First-principles data

## orthorhombic BaCaBeSb2 [Cmc21], +0.8% biaxial strain in the (100) plane
r²SCAN results
longest distance from Sb to its first shell of neighbours: 2.716 Å
strain normal to the (100) plane: -0.514 %

## orthorhombic SbNbO4 [Cmc21], +1.6% biaxial strain in the (001) plane
HSE06 results
longest distance from Sb to its first shell of neighbours: 2.170 Å
strain normal to the (001) plane: -1.544 %

## orthorhombic In2TlAl2Sb5 [Imm2], at 1.5 GPa
r²SCAN results
longest distance from Sb to its first shell of neighbours: 2.848 Å
change in volume: -2.981 %

## orthorhombic B4P2AsSb [Amm2], at 2.5 GPa
r²SCAN results
longest distance from Sb to its first shell of neighbours: 2.185 Å
change in volume: -1.692 %

## GaBAsSb [Pmm2], at 6 GPa
r²SCAN results
longest distance from Sb to its first shell of neighbours: 2.513 Å
change in volume: -6.223 %

## orthorhombic B4PAsSb2 [Amm2], -0.75% biaxial strain in the (010) plane
r²SCAN results
longest distance from Sb to its first shell of neighbours: 2.248 Å
strain normal to the (010) plane: 0.229 %

## PdSb2 [Pnnm], +1.2% uniaxial strain along [010]
r²SCAN results
longest distance from Sb to its first shell of neighbours: 2.877 Å
mean transverse strain: -0.344 %

## In4GaAsSb4 [Imm2], -1.2% biaxial strain in the (001) plane
r²SCAN results
longest distance from Sb to its first shell of neighbours: 2.810 Å
strain normal to the (001) plane: 1.223 %

## Bi3SbS4Br4 [P1], +2.4% biaxial strain in the (100) plane
r2SCAN+D3(BJ) results
longest distance from Sb to its first shell of neighbours: 2.550 Å
strain normal to the (100) plane: -2.106 %

## monoclinic antimony trisulfide [P21/c], -1.6% biaxial strain in the (010) plane
r2SCAN+D3(BJ) results
longest distance from Sb to its first shell of neighbours: 2.522 Å
strain normal to the (010) plane: 0.962 %

## orthorhombic ordered AlAs0.5Sb0.5 [Pmn21], at 1.5 GPa
r²SCAN results
longest distance from Sb to its first shell of neighbours: 2.644 Å
change in volume: -2.208 %

## orthorhombic Ca2BiSb2 [Immm], -1.2% biaxial strain in the (100) plane
r²SCAN results
longest distance from Sb to its first shell of neighbours: 3.392 Å
strain normal to the (100) plane: 1.059 %

## Ga3AlN3Sb [Cm], +2.4% biaxial strain in the (001) plane
r²SCAN results
longest distance from Sb to its first shell of neighbours: 2.513 Å
strain normal to the (001) plane: -3.146 %

## orthorhombic ordered In0.8Ga0.2Sb [Imm2], -1.2% biaxial strain in the (001) plane
r²SCAN results
longest distance from Sb to its first shell of neighbours: 2.832 Å
strain normal to the (001) plane: 1.192 %

## Al4N2PSb [Pm], +0.5% uniaxial strain along [001]
PBEsol results
longest distance from Sb to its first shell of neighbours: 2.642 Å
mean transverse strain: -0.145 %

## monoclinic ordered In0.75Ga0.25As0.75Sb0.25 [Pm], +0.75% uniaxial strain along [001]
r²SCAN results
longest distance from Sb to its first shell of neighbours: 2.775 Å
mean transverse strain: -0.202 %

## monoclinic ordered In0.25Al0.75Sb0.5As0.5 [Cm], +0.8% biaxial strain in the (010) plane
r²SCAN results
longest distance from Sb to its first shell of neighbours: 2.759 Å
strain normal to the (010) plane: -0.472 %

## B4P3Sb [Amm2]
r²SCAN results
longest distance from Sb to its first shell of neighbours: 2.189 Å

## orthorhombic Al3PAsSb [C222], -1% uniaxial strain along [010]
r²SCAN results
longest distance from Sb to its first shell of neighbours: 2.619 Å
mean transverse strain: 0.328 %

## orthorhombic TaNb2Sb3 [Imm2]
r²SCAN results
longest distance from Sb to its first shell of neighbours: 2.813 Å

## orthorhombic ordered In0.75Al0.25As0.5Sb0.5 [Pmm2], +1% uniaxial strain along [010]
r²SCAN results
longest distance from Sb to its first shell of neighbours: 2.799 Å
mean transverse strain: -0.273 %

## In2AlGaP2Sb2 [Cm], -1.6% biaxial strain in the (010) plane
HSE06 results
longest distance from Sb to its first shell of neighbours: 2.800 Å
strain normal to the (010) plane: 1.032 %

## orthorhombic ordered In0.25Al0.75P0.75Sb0.25 [Pmm2], -3% biaxial strain in the (001) plane
HSE06 results
longest distance from Sb to its first shell of neighbours: 2.586 Å
strain normal to the (001) plane: 2.940 %

## monoclinic AgSbS [C2/m], at 3 GPa
r²SCAN results
longest distance from Sb to its first shell of neighbours: 2.495 Å
change in volume: -8.635 %

## monoclinic ordered InSb0.75P0.25 [Cm], -1% uniaxial strain along [001]
r²SCAN results
longest distance from Sb to its first shell of neighbours: 2.849 Å
mean transverse strain: 0.289 %

## orthorhombic ordered Ga0.5Al0.5BSb2 [Pmm2], +3% biaxial strain in the (001) plane
r²SCAN results
longest distance from Sb to its first shell of neighbours: 2.630 Å
strain normal to the (001) plane: -2.094 %

## orthorhombic ordered In0.5Ga0.5P0.5Sb0.5 [Pmm2]
HSE06 results
longest distance from Sb to its first shell of neighbours: 2.764 Å

## orthorhombic SbO2At [Cmcm], +1% biaxial strain in the (001) plane
r2SCAN+D3(BJ) results
longest distance from Sb to its first shell of neighbours: 2.102 Å
strain normal to the (001) plane: -0.474 %

## Al8P5Sb3 [Pm], +0.75% biaxial strain in the (010) plane
HSE06 results
longest distance from Sb to its first shell of neighbours: 2.680 Å
strain normal to the (010) plane: -0.452 %

## In3Ga2P2Sb3 [C2], -1.6% biaxial strain in the (010) plane
r²SCAN results
longest distance from Sb to its first shell of neighbours: 2.815 Å
strain normal to the (010) plane: 1.551 %

## monoclinic In6P4SbAs [Cm], +1.5% biaxial strain in the (010) plane
r²SCAN results
longest distance from Sb to its first shell of neighbours: 2.800 Å
strain normal to the (010) plane: -0.969 %

## monoclinic ordered GaAs0.5Sb0.5 [Cm], +1.5% uniaxial strain along [100]
r²SCAN results
longest distance from Sb to its first shell of neighbours: 2.660 Å
mean transverse strain: -0.270 %